Formula, Symmetry, Case, Functional, Remark, Threshold energy hν for an absorption coefficient of 1 per micron [eV]
K2Cu3Ge5O14, P-1, -, "r²SCAN+U with independent particles and r²SCAN+U's gap, where absorption reaches 1 per μm", -, 2.39
RbMoBr3Cl3, Cm, -, "r²SCAN+U+rVV10 with independent particles and r²SCAN+U+rVV10's gap, where absorption reaches 1 per μm", -, 0.69
zinc-blende InP, F-43m, -, "r²SCAN+rVV10 with independent particles and HSE06's gap, where absorption reaches 1 per μm", -, 1.46
Dy6NpO12, R-3, -, "an independent-particle absorption spectrum (r²SCAN, shifted to HSE06's gap)", 0.45 eV above the gap, 4.25
Ba2CdAsP, Cmc21, "gap: own, wavelength: 589, thickness: 500", "r²SCAN with independent particles and HSEsol's gap, where absorption reaches 1 per μm", -, 1.40
Ba2SrTeO6, R-3, "gap: HSE06, wavelength: 180, thickness: 500", "r²SCAN with independent particles and HSE06's gap, where absorption reaches 1 per μm", "by direct transitions alone, 0.62 eV above the indirect gap", 5.90
Mg4W2O9, C2/c, -, "r²SCAN+U with independent particles and r²SCAN+U's gap, where absorption reaches 1 per μm", "by direct transitions alone, 0.33 eV above the indirect gap", 1.89
Na3MoO3F3, R3, -, "r²SCAN with independent particles and HSE06's gap, where absorption reaches 1 per μm", "by direct transitions alone, 0.16 eV above the indirect gap", 5.75
CuHgInTe3, C2221, -, "r²SCAN with independent particles and HSE06's gap, where absorption reaches 1 per μm", -, 0.86
HfV2O7, Pa-3, -, "r²SCAN+U with independent particles and r²SCAN+U's gap, where absorption reaches 1 per μm", "by direct transitions alone, 0.12 eV above the indirect gap", 3.20
YSb3Te6, R3m, -, "r²SCAN+D4 with independent particles and HSE06's gap, where absorption reaches 1 per μm", -, 0.82
Al2MoO6, P42/mnm, -, "an independent-particle absorption spectrum (r²SCAN, shifted to G0W0's gap)", 0.89 eV above the gap, 3.38